Simulation summary

* Na3AgU2S6 [C2/m]: r²SCAN 4d-projected local density of states at the Fermi level per eV per silver atom 0.003, 6d-projected local density of states at the Fermi level per eV per uranium atom 0.056, 5f-projected local density of states at the Fermi level per eV per uranium atom 0.70, 3p-projected local density of states at the Fermi level per eV per sulfur atom 0.032